Simulation summary

r2SCAN+rVV10 gives the reaction O-AlMe(OiPr)* + O3 → O-Al(OiPr)(OOOMe)* (oxidant's insertion; following O-H* + AlMe2(OiPr) → O-AlMe(OiPr)* + CH4; the grafted Al is bonded to one O and one OH of the surface) on α-cristobalite SiO2(101) with 4.9 single silanols per nm² (1.63 nm² cell) a Al-O distance at the transition state (a bond that the reaction forms) of 2.24 Å, a C-O distance at the transition state (a bond that the reaction forms) of 3.39 Å, a Al-C distance at the transition state (a bond that the reaction breaks) of 1.96 Å and a lower bound on the transition state's imaginary frequency of 36 cm-1.
r2SCAN predicts that an O atom (bonded to 2 In and 1 Zn; 2.55 Å from the defect) at interstitial H (charge -1; as H on metal; nearest metals Ga at 1.6 Å, In at 2.6 Å, Zn at 2.7 Å, In at 3.4 Å and Ga at 3.6 Å) in amorphous InGaZnO4 of low density (4.75 g/cm³) (remark: not checked against measurements; a learned potential made the glass; usually not the lowest form at this charge; without the cell's charged background, about 0.2 eV higher per unit of positive charge; with the core hole its sign may differ) has an initial-state O 1s binding-energy shift (relative to its element's mean in the defect-free film) of -0.39 eV and an initial-state O 1s binding-energy shift (relative to the same atom without the defect) of -0.15 eV.